Calculated properties

formula, symmetry, system, method, remark, ⁹¹Zr isotropic hyperfine coupling constant [MHz]
monoclinic O2Zr, P2_1/c, "substitutional Cu on the Zr site, charge +2, spin 3/2, about C1 symmetry, nucleus: Zr with 7 O at 2.04 to 2.36 Å, 2.36 Å from the atom with the most spin", PBEsol on HSE06 geometries, "hardly checked against measurements for such a metal; a lower, rearranged state exists; the ground state is unsure; the isotropic part is numerically unsure by about 3 MHz; the isotropic part lacks core polarization", 4.55